compound	symmetry	method	result	expt.
CeY3(BO3)4	R32	r²SCAN+U	magnetization 0.046 T	-
Na2HgPuO6	Pnnm, orthorhombic	DFT-r2SCAN	magnetization 0.16 T; degree of spin polarisation at the Fermi energy -100 %	-
Yb3Re2O10	C2/m, monoclinic	DFT-r2SCAN	magnetization 0.13 T; degree of spin polarisation at the Fermi energy -100 %	-
ZrFe4Sb	F-43m, cubic	DFT-r2SCAN	magnetization 1.19 T; degree of spin polarisation at the Fermi energy -88 %	-
BiMnSe2	R-3m, rhombohedral	r²SCAN+rVV10	magnetization 0.47 T; degree of spin polarisation at the Fermi energy 68 %	-
V5As	Cmmm, orthorhombic	DFT-r2SCAN	magnetization 0.049 T; degree of spin polarisation at the Fermi energy 8 %	-
Ba2NiMnClF7	P21/m, monoclinic	r²SCAN+U	magnetization 0.18 T	-
Mn2Ni9Pd	P4/mmm, tetragonal	DFT-r2SCAN	magnetization 1.19 T; degree of spin polarisation at the Fermi energy -55 %	-
Ni3Pd12Zn	P4/mmm, tetragonal	DFT-r2SCAN	magnetization 0.32 T; degree of spin polarisation at the Fermi energy -53 %	-
SrMnFeC2	I-4m2, tetragonal	DFT-r2SCAN	magnetization 0.18 T; degree of spin polarisation at the Fermi energy -12 %	-
CrMnAs2	Pnnm, orthorhombic	DFT-r2SCAN	magnetization 1.14 T; degree of spin polarisation at the Fermi energy 11 %	-
YV2Fe10	Immm, orthorhombic	DFT-r2SCAN	magnetization 1.32 T; degree of spin polarisation at the Fermi energy -24 %	YV2Fe10 (ThMn12 type, I4/mmm): saturation moment per atom = 1.242 μB (4.2 K)
Fe14IrGe	Cmmm, orthorhombic	DFT-r2SCAN	magnetization 2.30 T; degree of spin polarisation at the Fermi energy -45 %	-
Sr3YMg4	P4/mmm	DFT-r2SCAN	magnetization 0.010 T; degree of spin polarisation at the Fermi energy -7 %	-
Li2PuCl6	P42/mnm, tetragonal	DFT-r2SCAN	magnetization 0.21 T	-
K3Li2F6	Fmmm, orthorhombic	DFT-r2SCAN	magnetization 0.074 T; degree of spin polarisation at the Fermi energy -97 %	-
Ni7Sn	Fm-3m, cubic	DFT-r2SCAN	magnetization 0.48 T; degree of spin polarisation at the Fermi energy -69 %	-
ScCo3B	Pm-3m	DFT-r2SCAN	magnetization 0.067 T; degree of spin polarisation at the Fermi energy 2 %	-
Ba2CuF6	Cmce, orthorhombic	DFT-r2SCAN	magnetization 0.085 T	-
Ti3V2Sb(PO4)6	R3, rhombohedral	r²SCAN+U	magnetization 0.13 T	-
AmPO4	P21/c	DFT-r2SCAN	magnetization 0.95 T	-
Fe3Ni12Rh	P4/mmm, tetragonal	DFT-r2SCAN	magnetization 1.28 T; degree of spin polarisation at the Fermi energy -63 %	-
IrF4 (iridium tetrafluoride)	Cmce, orthorhombic	r²SCAN+rVV10	magnetization 0.19 T	-
CrOF	Cmcm, orthorhombic	r²SCAN+U+rVV10	magnetization 0.93 T	-
Tl3Ce2VSe6	C2/m, monoclinic	r²SCAN+rVV10	magnetization 0.085 T; degree of spin polarisation at the Fermi energy 26 %	-
Ta2VRh	P4/mmm, tetragonal	DFT-r2SCAN	magnetization 0.051 T; degree of spin polarisation at the Fermi energy 12 %	-
Zn2RhO4	P4122, tetragonal	DFT-r2SCAN	magnetization 0.15 T; degree of spin polarisation at the Fermi energy -100 %	-
CaNi4O6	Cmcm, orthorhombic	r²SCAN+U	magnetization 0.65 T; degree of spin polarisation at the Fermi energy 100 %	-
TaBr4F6	P21/c, monoclinic	r²SCAN+rVV10	magnetization 0.053 T	-
Cs2LiCeCl6	Fm-3m	r²SCAN+U	magnetization 0.038 T	-
Zr5Ga2Ge	I4/mcm, tetragonal	DFT-r2SCAN	magnetization 0.26 T; degree of spin polarisation at the Fermi energy -27 %	-
KTi2Cl6	C2/m, monoclinic	r²SCAN+U+rVV10	magnetization 0.14 T	-